DFT results

* MgHg3Se2Te2 in Pmm2, P substituting for Se (next to 4 Hg), 1 in 8: r2SCAN meta-GGA substitution energy E_sub 1.28 eV
* Ag8In3 in C2/m, #12, (1 1 0) facet, t_film = 11.2 Å: r²SCAN+D3(BJ)-ATM WF 4.03 eV
* GaAlP2 in C2, #5, Pb atom occupying a Ga lattice site (site 3 of 3), 1 of 9 replaced: PET-OMat-S (machine-learned potential) substitution energy E_sub 1.86 eV
* Pb4SnTe5 in Immm, #71: r2SCAN meta-GGA (remark: doubtful) effective mass of electrons 0.14 m₀
* Hf2TiGeO8 in Pmmm: RS-DDH computed largest gap near EF 3.812 eV, computed HOMO-LUMO energy gap ΔEHL 3.812 eV
* Rb2Cu2HfTe4 in C222: SCAN (remark: doubtful: it includes the strain energy of another functional's geometry) ΔEf -0.82 eV/atom
* MoRh2Co in Pmm2, #25: r2SCAN meta-GGA mean density of states in a window of roughly ±0.4 eV centred on EF 0.784 states/eV per atom, spin polarization P close to the Fermi level -0.96 %, maximum local spin moment 1.422 μB
* Ag3Te in P6_3/mmc, #194, (10-10) facet, t_film = 10.7 Å: DFT (PBEsol) surface energy σ 0.36 J/m^2
* RbGeO6I in P312, #149: DD-r²SCANH computed largest gap near EF 6.583 eV, computed HOMO-LUMO energy gap ΔEHL 6.583 eV
* PdNiAuIn2 in P3m1, #156, neutral Au-on-Ni antisite defect (next to 1 Au, 7 In and 3 Ni), 30-atom supercell: DFT (PBEsol) mean density of states in a window of roughly ±0.4 eV centred on EF 0.441 states/eV per atom
* Sr5S4Se in C2/m, #12: HSE06 hybrid DFT shortest interatomic distance 3.002 Å
* Sc3As2S in P-3m1, #164: DFT (PBEsol) elastic constant C33 158.9 GPa, elastic constant C44 81.27 GPa, Hill-averaged Poisson ratio 0.229, vL (polycrystal) 6.244 km s⁻¹, polycrystalline shear wave velocity 3.701 km s⁻¹, θD from elastic constants 458.2 K